Compound  Case  Theory  Remark  Result
chd ligand loss on Rh(100) (RhO(chd)* → RhO* + chd*)  chd: 1,3-cyclohexadiene  optB88-vdW//rev-vdW-DF2  the same calculation in rev-vdW-DF2 missed its lab check  activation barrier from the adsorbed reactant 0.45 eV
CHCCHC* dissociation into CCHC* and CH* on O-precovered Ir(111) (5.8 O/nm²)  1.03 nm² surface supercell  RPBE//rev-vdW-DF2  the barrier may be too high, as the path starts above the reactants' lowest state; the layer rearranges into a higher form than its reference, and a lower one may exist  activation barrier from the adsorbed reactant 1.68 eV; reverse activation barrier from the separately adsorbed products 1.56 eV
the reaction Mo(N(CH3)2)4* → Mo(N(CH3)2)3* + N(CH3)2* on Mo(110) precovered with 14.3 Al per nm²  1.75 nm² cell  RPBE//rev-vdW-DF2  the path may rise further; only an estimate, as no saddle converged  activation barrier from the adsorbed reactant 1.16 eV; energy of the transition state relative to the gas-phase reactant 0.97 eV
the reaction Al(CH3CH(CH2)CH3)2(Cp)* → Al(CH3CH(CH2)CH3)(Cp)* + CH3CH(CH2)CH3* on Al-terminated Ni2Al3(10-11)  -  RPBE//rev-vdW-DF2  an adsorbate's ring lies on the surface, and has nearly left its metal  activation barrier from the adsorbed reactant 0.42 eV
the reaction SiHCl3* → SiCl3* + H* on Ni/Si-terminated NiSi(111) precovered with 1.9 Me-amd per nm²  1.54 nm² cell, Me-amd: N,N'-dimethylacetamidinate  rev-vdW-DF2  this method missed its lab check on clean surfaces' barriers; the layer rearranges into a higher form than its reference, and a lower one may exist; the search may have missed a lower arrangement of the layer  activation barrier from the adsorbed reactant 0.53 eV
reaction Ru(tmm)(CO)3* → Ru(CH2C(CH)CH2)(CO)3* + H* on Ru(10-15) precovered with 2.4 tmm per nm²  1.69 nm² cell, tmm: trimethylenemethane  RPBE//rev-vdW-DF2  a ligand is bound by another atom than usual; the barrier may be far too high, as the path may not begin at the reactant's lowest pose; the reactant is unbound in this method, so this means little  activation barrier from the adsorbed reactant 0.86 eV
reaction CN* → C* + N* on Al/Co-terminated CoAl(110) precovered with 3.3 I per nm²  0.91 nm² surface supercell  optB88-vdW//rev-vdW-DF2  the same calculation in rev-vdW-DF2 missed its lab check on clean surfaces' barriers  activation barrier from the adsorbed reactant 2.35 eV; reverse activation barrier from the separately adsorbed products 1.97 eV; energy of the transition state less that on the clean surface, both relative to the gas 0.23 eV
the reaction NiCl2* → NiCl* + Cl* on Si-terminated NiSi2(111) precovered with 8.7 Cl per nm²  1.15 nm² cell  optB88-vdW//rev-vdW-DF2  the same calculation in rev-vdW-DF2 missed its lab check on clean surfaces' barriers; the surface itself rearranges; the saddle has no imaginary mode on a rigid slab  activation barrier from the adsorbed reactant 0.55 eV
CH3C(O)CHC(CH2)O* → CH3CCHC(CH2)O* + O* on Al/Cu-terminated θ-CuAl2(101)  -  RPBE//rev-vdW-DF2  -  activation barrier from the adsorbed reactant 1.00 eV
WOF* dissociation into WF* and O* on the Si-terminated (112) surface of tetragonal WSi2 with 9.6 preadsorbed F atoms per nm²  1.24 nm² surface supercell  r²SCAN+rVV10//rev-vdW-DF2  the same calculation in rev-vdW-DF2 missed its lab check on clean surfaces' barriers; the surface itself rearranges; the layer rearranges into a higher form than its reference, and a lower one may exist; the barrier may be too high, as the path starts above the reactants' lowest state; may include a further rebuilding of the surface  activation barrier from the adsorbed reactant 1.65 eV
reaction SiH3CH3* → SiH2CH3* + H* on Si-terminated PtSi(011) (axes b < a < c) precovered with 3.8 CH3 per nm²  1.58 nm² surface supercell  RPBE//rev-vdW-DF2  the reactant is unbound in this method, so this means little  activation barrier from the adsorbed reactant 0.77 eV
surface reaction SiH3I_ads → SiH3_ads + I_ads on CoSi2(110), Co/Si termination  -  optB88-vdW//rev-vdW-DF2  the same calculation in rev-vdW-DF2 missed its lab check; it probably has a faster way to split  activation barrier from the adsorbed reactant 0.08 eV; energy of the transition state relative to the gas-phase reactant -1.28 eV